RbCoBiCl6 [P312] by PBEsol -> net magnetic moment μ 0.3 μ_B/atom
TiPd3Zn2 [P4/mmm] by HSE06 -> net magnetic moment μ 0.1 μ_B/atom
NiPO4 [I4_1md] by PBEsol -> net magnetic moment μ 0.2 μ_B/atom
TiVN [P3m1], (11-20) surface plane, 8.7 Å thin film by r²SCAN -> net magnetic moment μ 0.2 μ_B/atom